MoAu2 in Immm, #71, same cell size and shape as MoPd2 | HSE06 | calculated VBM–CBM gap: 0.0 eV
Mg7Cd in P-6m2, #187 | r2SCAN | calculated VBM–CBM gap: 0.0 eV